Simulation summary

r2SCAN ΔSCF on r2SCAN+rVV10 geometries run on bare RuAl(110), F atom (bonded to Al and Ru of the surface; one of 2 alike) of reacted NF3 (split into N (on Al and Ru) and 3 × F (on Al and Ru)), coverage 1.00 per nm² (remark: not checked against measurements; other products may be lower) finished: ΔBE(F 1s) vs. F bonded to N in NF3(g) (adsorbate-free surface work function Φ added) = -5.99 eV, initial-state component of the F 1s binding energy shift with respect to F bound to N in gaseous NF3, vacuum-referenced by adding the adsorbate-free surface's work function = -2.52 eV, final-state component ΔE_final of the F 1s shift from F bonded to N in NF3 gas, after addition of the work function of the surface without adsorbate = -3.47 eV
ωB97M-V//ωB97X-D3(BJ) run on reaction HfCl2Br⁺(g) → HfClBr(g) + Cl⁺(g) (remark: not checked against measurements; spin-contaminated) finished: energy of dissociation at 0 K = 10.31 eV
PBE0-D3(BJ)//ωB97X-D3(BJ) run on the gas-phase dissociative ionization e⁻ + SiCpF3 → SiCpF2⁺ (rearranged) + F + 2 e⁻ (remark: not checked against measurements) finished: thermodynamic threshold energy at 0 K = 13.33 eV
ωB97M-V//r2SCAN+rVV10 run on hexagonal wurtzite ZnO(0001) surface hydroxylated with 5.6 bridge-bonded OH per nm², reaction O-H* + MoO2Cl2 → O-MoO2Cl* + HCl (first ligand exchange), slab model with a 1.08 nm² lateral cell (remark: r2SCAN+rVV10 missed its lab check on barriers; a higher saddle may lie on the way; a more strongly bound state lies off this path; other bonds change too; the polar slab has an unscreened field) finished: barrier height referenced to the adsorbed state = 1.54 eV, energetic span of the reaction path, desorption included (largest rise from any state to a later one) = 1.54 eV
r2SCAN+rVV10 run on HCHO adsorbate on a hydroxylated monoclinic ZrO2(-111) surface with a bridging OH coverage of 4.5 per nm², 0.75 intact molecules per nm² (remark: not checked against measurements; a bond of the surface opens) finished: binding energy to the surface (negative if bound) = -1.54 eV
r2SCAN+rVV10//rev-vdW-DF2 run on the reaction RuCp2* → Ru(Cp)* + (Cp)* on Ru(0001) precovered with 10.1 H per nm², 1.59 nm² cell (remark: the same calculation in rev-vdW-DF2 missed its lab check on clean surfaces' barriers; the search may have missed a lower arrangement of the layer; DFT didn't follow the whole path; the clean surface's value is doubtful) finished: difference in gas-referenced transition-state energy between the covered and clean surfaces (covered − clean) = 0.41 eV
optB88-vdW//rev-vdW-DF2 run on the reaction CHC(O)O* + O* → CC(O)O* + OH* on Mo(110) (remark: not checked against measurements) finished: reaction energy E_rxn, non-interacting separate adsorbates = 0.90 eV
r2SCAN+rVV10//rev-vdW-DF2 run on adsorbed-state dissociation Ni(CH3CH(CH2)NC(CH3)NCH(CH3)CH3)* → Ni* + CH3CH(CH2)NC(CH3)NCH(CH3)CH3* on NiAl(110) terminated by both Al and Ni (remark: the same calculation in rev-vdW-DF2 missed its lab check; the saddle has no imaginary mode on a rigid slab) finished: ETS − EIS, with the adsorbed reactant as initial state = 0.56 eV